Simulation summary

An ordered monolayer of the carboxylic acid C11H5F17O2 (R-COOH → RCOO* + H*, R = 1H,1H,2H,2H-perfluorodecyl, H* on a surface anion) on bare α-Al₂O₃(11̄02) slab (2.05 molecules per nm², 1 per cell) was studied in optB88-vdW on rev-vdW-DF2 geometries (remark: this kind of calculation missed its lab check; such changes were mostly too negative), where its vacuum level shift ΔE_vac on coating, excluding band bending equals -1.11 eV. The vacancy-scandium pair (V_C–Sc_Si) in 4H-SiC (No. 186) (in its lowest form at each charge) was studied in r²SCAN (remark: the spin is unsure; not checked against measurements), where its relaxation volume for q = -1, EF at the VBM equals 4.9 Å3, its relaxation volume in charge state -1 with the Fermi level at the conduction band minimum equals 4.5 Å3, its strain derivative of the defect formation energy, dE_f/dε, for biaxial tension in the (001) plane, q = -1, EF at the VBM equals 13 meV/%, its strain sensitivity of the defect formation energy under [100] uniaxial tensile stress, signed minimum over orientations (q = -1, Fermi level at VBM) equals -37 meV/% and its max. dE_f/dε over orientations (uniaxial stress ∥ [100], tensile ε > 0, q = -1, EF = E_VBM) equals 90 meV/%.